1. hexagonal GaN, As-for-N substitution neighboring a Fe-for-Ga substitution, charge +2, spin 5/2, about Cs symmetry, nucleus: Fe with 3 N at 1.91 Å and 1 As at 2.32 Å, part of the defect and with the most spin: HSE06 (remark: transition-metal guests' couplings missed their lab check; a state with opposed spins is lower; not HSE06's ground state; the orbital term is left out, and may be large) principal component of the ⁵⁷Fe hyperfine tensor (smallest in absolute value) -6.70 MHz, ⁵⁷Fe hyperfine principal value of intermediate magnitude -6.75 MHz, largest-magnitude principal value of the ⁵⁷Fe hyperfine tensor -13.6 MHz, core polarisation contribution to the ⁵⁷Fe Fermi contact coupling -24.1 MHz